DFT results

r2SCAN predicts that monoclinic ordered Cs1.5K0.5HfO3 (space group P21/m) has a r2SCAN electronic dielectric constant of 3.18.
r2SCAN predicts that Rh6VO4(PO4)5 (space group Amm2) has a r2SCAN electronic dielectric constant of 5.27.
r2SCAN predicts that triclinic Sr3Ti2GeB6O18 (space group P-1) has a r2SCAN electronic dielectric constant of 3.48.
r2SCAN predicts that orthorhombic Mg3Tl2Te4 (space group Ibam) has a r2SCAN electronic dielectric constant of 6.94.
r2SCAN gives triclinic Zn(OH)2·H2O (space group P1) a r2SCAN electronic dielectric constant of 2.39.
r2SCAN predicts that orthorhombic RuFeSi4 (space group Cmce) has a r2SCAN electronic dielectric constant of 19.86.
r2SCAN predicts that cubic TbTeF (space group P213) has a r2SCAN electronic dielectric constant of 6.62.
r2SCAN gives monoclinic Be2B2O5 (space group P21) a r2SCAN electronic dielectric constant of 2.92.